Formula; Symmetry; System; Functional; Remark; ΔE_sub [eV]
Sc4AgAl3; Pmmm; Zr substituting for Sc (next to 8 Al), 1 in 16; r2SCAN+SOC; doubtful: it includes the strain energy of another functional's geometry; 0.31
ZrV2O7; Pa-3; Bi substituting for Zr, 1 in 4; PBEsol; -; 8.17
PbCdSn2Se4; P2/m, No. 10; Br_Se (next to 1 Cd, 2 Pb and 3 Sn), substituted fraction x = 1/16; r²SCAN; doubtful: the cells may differ in a second way, such as a distortion that only some of them made, so their differences needn't come from the stated change; 0.04
In5AlP5Sb; P3m1, No. 156; Ge_P (site 2 of 5), substituted fraction x = 1/15; HSE06; doubtful: it includes the strain energy of another functional's geometry; 1.43
Ca2Ni3As4; P4mm, No. 99; P_As (5-fold site), substituted fraction x = 1/16; r2SCAN+SOC; doubtful: it includes the strain energy of another functional's geometry; -0.45
In2Ti2O7; C2/m, No. 12; S_O (2-fold site), substituted fraction x = 1/21; rSCAN; doubtful: it includes the strain energy of another functional's geometry; 3.92
Ca4IrO6 (calcium iridium oxide); R-3c; bismuth-for-iridium substitution, 1 in every 4 substituted; r²SCAN; doubtful; 0.76
Ni6AgS8; R-3, No. 148; Cl_S (next to 1 Ag and 3 Ni), substituted fraction x = 1/16; r2SCAN+SOC; doubtful: it includes the strain energy of another functional's geometry; -0.04
Ru2Cl5Br; Amm2, No. 38; S_Cl (site 1 of 3), substituted fraction x = 1/20; rVV10; -; 0.64
Hf2Ta3VC6; P3m1, No. 156; Sc_Hf (site 2 of 2), substituted fraction x = 1/8; HSE06; doubtful: it includes the strain energy of another functional's geometry; 0.19
Ba2PdO2F2; I4/mmm, No. 139; Rb_Ba, substituted fraction x = 1/10; MS-B86bl; doubtful: it includes the strain energy of another functional's geometry; 3.79
Y2Pd4GaSn3; C222; Pt substituting for Pd (site 2 of 3), 1 in 12; r2SCAN+SOC; doubtful: it includes the strain energy of another functional's geometry; -0.10
K2Te3; Pnma, No. 62; Sr_K, substituted fraction x = 1/16; r²SCAN; -; -1.13
SrCaAg3; Cmcm, No. 63; Na_Ca, substituted fraction x = 1/6; PET-OMat-S (machine-learned potential); -; 0.74
beta-WSi2; -; Sr_W, substituted fraction x = 1/9; PBEsol; -; 4.30
BaLaSi2; P2_1/m, No. 11; Hf_Ba, substituted fraction x = 1/8; PET-MAD-S 1.6 (machine-learned potential); -; 1.70
Nb3CN2; P-6m2; P substituting for N (site 2 of 3), 1 in 16; SevenNet-l3i5 (machine-learned potential); -; 2.20
Ti10Sn7; P-31m, No. 162; Hf_Ti (14-fold site), substituted fraction x = 1/20; PBEsol; -; 0.07
Hf2InN; P6_3/mmc, No. 194; W_Hf, substituted fraction x = 1/16; r2SCAN+SOC; doubtful: it includes the strain energy of another functional's geometry; 2.86
RbLi2BiCl6; R-3; Pb substituting for Bi, 1 in 4; HSE06; -; 1.01
TaPd2; Immm, No. 71; Ti_Pd, substituted fraction x = 1/18; PET-OMat-S (machine-learned potential); -; 1.14
IrCoPt; I4mm; Au substituting for Ir, 1 in 18; r²SCAN; doubtful; 0.34
cubic BaMoO3; -; Cd_Mo, substituted fraction x = 1/8; r2SCAN+rVV10; doubtful; 2.00
γ2-Mn5Al8; -; Mo_Al (next to 8 Al and 3 Mn), substituted fraction x = 1/16; r²SCAN; -; -0.11